Simulation summary

| Compound | Symmetry | System | Theory | Remark | Result |
|---|---|---|---|---|---|
| a-In–Ga–Zn–O with cation ratio In:Ga:Zn = 4:2:3 | - | H atom (neighbours Ga at 1.59 Å (which has 3 O); nearest O at 2.50 and 2.60 Å) at an O vacancy with one H 3.5 Å away (charge 0; as H on metal; the missing O was bonded to 1 In, 1 Ga and 2 Zn; the metals nearest to the vacant site are In at 1.7 Å, In at 2.2 Å, In at 2.3 Å, Zn at 2.9 Å and Ga at 3.4 Å) | HSE06 on r2SCAN geometries | not checked against measurements; a learned potential made the glass; this form is never the stable one in HSE06 | isotropic ¹H hyperfine coupling 6.1 MHz; principal ¹H hyperfine value (smallest in size) 4.8 MHz; principal ¹H hyperfine value (middle in size) 5.3 MHz; principal ¹H hyperfine value (largest in size) 8.0 MHz |
| Al(CH3)2Cl adsorbed on Al/Sc-terminated Al3Sc(111) precovered with 2.5 (MeCp) per nm² | - | 2.03 nm² cell | r2SCAN+rVV10//rev-vdW-DF2 | the same calculation in rev-vdW-DF2 missed its lab check on clean surfaces; the surface itself rearranges; the layer rearranges into a higher form than its reference, and a lower one may exist; may include a further rebuilding of the surface | adsorption energy (negative if bound) -1.05 eV |
| excess Co atom in non-crystalline Hf2Si2O5N2 | - | average of the lowest-energy sites of the cells | HSE06 on r2SCAN geometries | not checked against measurements; a learned potential made the glass; charge or spin leaves the guest in some cells | transition level above valence band (+3/+2) 0.27 eV |
| a-In–Ga–Zn–O with cation ratio In:Ga:Zn = 2:3:1 | - | O atom (neighbours Zn at 2.01 Å (which has 5 O), In at 2.15 Å (6 O), In at 2.22 Å (4 O), In at 2.28 Å (6 O); 3.53 Å from the defect) at an O vacancy holding one H (charge 0; as H on metal; the missing O was bonded to 1 In, 1 Ga and 1 Zn; nearest metals Ga at 1.9 Å, Zn at 2.0 Å, In at 2.1 Å, In at 3.2 Å and In at 3.2 Å) | HSE06 on r2SCAN geometries | not checked against measurements; a learned potential made the glass; it may ionize in a larger cell; this form is never the stable one in HSE06 | isotropic ¹⁷O hyperfine coupling -111 MHz; principal ¹⁷O hyperfine value (smallest in size) -100 MHz; principal ¹⁷O hyperfine value (middle in size) -100 MHz; principal ¹⁷O hyperfine value (largest in size) -134 MHz |
| gaseous SeMe(SiH3) | - | name: methyl(silyl)selenium | binary-encounter-Bethe (BEB) theory on G0W0 levels//ωB97X-D3(BJ) | this method missed its lab check | peak total electron-impact ionization cross section 12.5 Å² |
| single W adatom on the Al(111) surface whose outermost layer is one-quarter Cu | - | - | r2SCAN+rVV10 | this method missed its lab check on metal adatoms; the added element's arrangement is assumed; one such structure, met by chance | adsorption energy from the free atom, once it has entered or rearranged the surface -7.392 eV |
| tetragonal PbTiO3 | P4mm | interstitial Ag, with the pure elements as reservoirs | rev-vdW-DF2 with HSE06 band edges | a lower state may be missing; not checked against measurements | formation energy with Fermi level in mid gap 3.35 eV; most stable charge with Fermi level in mid gap 1 e |
| anatase TiO2 | I41/amd, No. 141 | aluminum–fluorine defect pair (Al_{Ti}–F_{O}), charge +1, spin 1/2, about C1 symmetry, nucleus: O with 3 Ti at 1.92 to 1.99 Å, 2.73 Å from the atom with the most spin | r2SCAN on HSE06 geometries | a lower, rearranged state exists | quadrupole coupling eQVzz/h of ¹⁷O -1.00 MHz; net spin on the atom (in its Voronoi cell) 0.046 electrons |